DFT results

compound, system, functional, remark, result
a-InGaO (In:Ga = 2:1), "In atom (bonded to 5 O; to 6 O without the defect; 2.41 Å from the defect) at an O vacancy (charge 0; the missing O was bonded to 4 In; nearest metals In at 1.8 Å, In at 1.9 Å, In at 2.4 Å, In at 2.5 Å and Ga at 3.5 Å)", DFT (r2SCAN), "such values missed their lab check, which had only other elements; a learned potential made the glass; the sign means little, as η is near 1", quadrupole coupling C_Q of ¹¹⁵In -264 MHz; field-gradient asymmetry η 0.99
"amorphous mixed oxide of indium, gallium and zinc in the atomic proportions 3:2:1", "In atom (bonded to 6 O at 2.04 to 2.35 Å) (the lower in coupling of 2 such), pristine, quenched model 5", HSE06 on r2SCAN geometries, "such values missed their lab check, which had only other elements; a learned potential made the glass; the sign means little, as η is near 1", quadrupole coupling C_Q of ¹¹⁵In -220 MHz
amorphous In2O3, "In atom (bonded to 4 O at 2.04 to 2.10 Å), defect-free, quenched sample 5", HSE06 on r2SCAN geometries, "such values missed their lab check, which had only other elements; a learned potential made the glass", quadrupole coupling C_Q of ¹¹⁵In 266 MHz
amorphous In-Zn oxide (In:Zn = 2:1), "In atom (bonded to 5 O and 1 H; to 4 O without the defect; 1.89 Å from the defect) at an O vacancy holding two H (charge 0; as two H on metals; the missing O was bonded to 2 In and 2 Zn; nearest metals Zn at 2.1 Å, In at 2.3 Å, In at 2.5 Å, In at 3.0 Å and Zn at 3.3 Å)", LAK on r2SCAN geometries, "such values missed their lab check, which had only other elements; a learned potential made the glass; includes a lasting rearrangement of the glass", quadrupole coupling C_Q of ¹¹⁵In -174 MHz
a-InZnO (In:Zn = 5:1), "In atom (bonded to 5 O at 2.04 to 2.18 Å), pristine, quenched model 6", DFT (r2SCAN), "such values missed their lab check, which had only other elements; a learned potential made the glass", quadrupole coupling C_Q of ¹¹⁵In -226 MHz; field-gradient asymmetry η 0.60
a-InGaO (In:Ga = 3:1), "In atom (bonded to 5 O; to 6 O without the defect; 2.36 Å from the defect) at an O vacancy holding one H (charge +1; as H on metal; the missing O was bonded to 4 In; nearest metals In at 2.2 Å, In at 2.3 Å, In at 2.3 Å, In at 2.4 Å and In at 3.6 Å)", HSE06 on r2SCAN geometries, "such values missed their lab check, which had only other elements; a learned potential made the glass", quadrupole coupling C_Q of ¹¹⁵In -261 MHz
"amorphous mixed oxide of indium, gallium and zinc in the atomic proportions 4:1:1", "In atom (bonded to 4 O; 1.74 Å from the defect) at an O vacancy with one H 3.7 Å away (charge -1; as H on metal; the missing O was bonded to 4 In; the metals nearest to the vacant site are Ga at 1.7 Å, In at 1.7 Å, In at 1.8 Å, In at 3.2 Å and Zn at 3.6 Å)", LAK on r2SCAN geometries, "such values missed their lab check, which had only other elements; a learned potential made the glass; it may ionize in a larger cell; metals trap two of the electrons, and in HSE06 such forms are almost never as stable as charge +1", quadrupole coupling C_Q of ¹¹⁵In -136 MHz
"amorphous mixed oxide of indium, gallium and zinc in the atomic proportions 3:1:1", "In atom (bonded to 5 O; 3.77 Å from the defect) at an O vacancy with one H 2.1 Å away (charge -1; as H on metal; the missing O was bonded to 1 In and 3 Zn; the metals nearest to the vacant site are Zn at 1.6 Å, Zn at 1.9 Å, In at 2.0 Å, Zn at 2.7 Å and Zn at 3.3 Å)", LAK on r2SCAN geometries, "such values missed their lab check, which had only other elements; a learned potential made the glass; it may ionize in a larger cell; metals trap two of the electrons, and in HSE06 such forms are almost never as stable as charge +1", quadrupole coupling C_Q of ¹¹⁵In 217 MHz
"amorphous mixed oxide of indium, gallium and zinc in the atomic proportions 2:1:3", "In atom (bonded to 5 O; 3.78 Å from the defect) at an O vacancy holding one H (charge +1; as H on metal; the missing O was bonded to 1 In, 1 Ga and 1 Zn; nearest metals Zn at 1.9 Å, In at 2.2 Å, In at 3.0 Å, Zn at 3.1 Å and Zn at 3.1 Å)", LAK on r2SCAN geometries, "such values missed their lab check, which had only other elements; a learned potential made the glass; includes a lasting rearrangement of the glass", quadrupole coupling C_Q of ¹¹⁵In 409 MHz
"amorphous mixed oxide of indium, gallium and zinc in the atomic proportions 10:1:1", "In atom (bonded to 5 O; 2.82 Å from the defect) at an O vacancy (charge 0; the missing O was bonded to 3 In and 1 Ga; nearest metals Ga at 1.5 Å, In at 2.2 Å, In at 2.2 Å, In at 2.8 Å and In at 3.6 Å)", DFT (r2SCAN), "such values missed their lab check, which had only other elements; a learned potential made the glass; the structure isn't a minimum in HSE06; includes a lasting rearrangement of the glass; the sign means little, as η is near 1", quadrupole coupling C_Q of ¹¹⁵In 198 MHz; field-gradient asymmetry η 0.98
a-InZnO (In:Zn = 1:1), "In atom (with a share of the trapped electrons; neighbours O at 2.13, 2.16 and 2.22 Å; nearest metal In at 3.09 Å; 1.66 Å from the defect) at an O vacancy (charge 0; the missing O was bonded to 2 In and 2 Zn; nearest metals In at 1.7 Å, In at 2.0 Å, Zn at 2.1 Å, Zn at 2.5 Å and In at 3.6 Å)", LAK on r2SCAN geometries, "such values missed their lab check, which had only other elements; a learned potential made the glass; the sign means little, as η is near 1", quadrupole coupling C_Q of ¹¹⁵In -204 MHz; field-gradient asymmetry η 0.84
amorphous form of InGaZnO₄, "In atom (bonded to 5 O; 3.42 Å from the defect) at an O vacancy with one H 2.2 Å away (charge -1; as H on metal; the missing O was bonded to 1 Ga and 2 Zn; the metals nearest to the vacant site are Zn at 1.6 Å, Ga at 1.7 Å, Zn at 1.7 Å, Zn at 2.7 Å and Zn at 3.3 Å)", DFT (r2SCAN), "such values missed their lab check, which had only other elements; a learned potential made the glass; it may ionize in a larger cell; metals trap two of the electrons, and in HSE06 such forms are almost never as stable as charge +1", quadrupole coupling C_Q of ¹¹⁵In -158 MHz; field-gradient asymmetry η 0.64
amorphous In-Ga-Zn oxide (In:Ga:Zn = 5:1:6), "In atom (bonded to 6 O at 2.07 to 2.32 Å), defect-free, quenched sample 5", DFT (r2SCAN), "such values missed their lab check, which had only other elements; a learned potential made the glass", quadrupole coupling C_Q of ¹¹⁵In 187 MHz; field-gradient asymmetry η 0.41
a-InGaO (In:Ga = 1:2), "In atom (bonded to 5 O at 2.07 to 2.25 Å), pristine, quenched model 7", HSE06 on r2SCAN geometries, "such values missed their lab check, which had only other elements; a learned potential made the glass", quadrupole coupling C_Q of ¹¹⁵In -139 MHz